KBiSe2 (space group R3m) was studied in DFT (PBEsol) (remark: without LO-TO splitting), where its maximum zone-center phonon frequency (no LO-TO splitting) equals 160 1/cm.

Within r2SCAN meta-GGA, the (101) surface of ScZrTe (space group P4/nmm) (10.9 Å film) is found to have a DOS within ~0.2 eV of E_F of 1.063 states/eV per atom.

Within PET-OMat-S (machine-learned potential), SnTiZr (space group I4/mmm) is found to have a volume of 21 Å^3/atom.

La8As3PSe4 (space group R-3m) was studied in DFT-LDA, where its DOS within ~0.4 eV of E_F equals 0.384 states/eV per atom.